Computed values

When an O vacancy near the interface of SiO2 on the polar faces of Al0.25Ga0.75N (5.6 Å into the amorphous SiO2 from interface 1, the metal face, (0001), of Al0.25Ga0.75N against SiO2, at a site bonded to 2 Si) is calculated with TASK (remark: one site in one model; not converged with the cell's size; the same calculation in HSE06 missed its lab check), the thermodynamic charge transition level ε(+2/+1) referenced to the Al0.25Ga0.75N valence band maximum is 2.21 eV and the thermodynamic charge transition level ε(+1/0) referenced to the Al0.25Ga0.75N valence band maximum is 2.68 eV.
We ran HISS on a Ga vacancy near the interface of Si3N4 on the polar faces of Al0.25Ga0.75N (3.2 Å into the Al0.25Ga0.75N from interface 1, the metal face, (0001), of Al0.25Ga0.75N against Si3N4) (remark: one site in one model; a metastable level in HSE06; a broken-symmetry spin state; the same calculation in HSE06 missed its lab check) and found that its thermodynamic charge transition level ε(+1/0) referenced to the Al0.25Ga0.75N valence band maximum is 1.48 eV.